According to HSE06, a S substitutional on B in ZrFe₃B₂ in P6/mmm (site fraction 1/12) has an electronic density of states near the Fermi level (within about 0.4 eV) of 0.438 states/eV per atom, a DOS spin polarization near EF of 11.59 %, a M_tot per cell of 40.59 Bohr magnetons and a highest spin moment of any atom of 2.658 Bohr magnetons.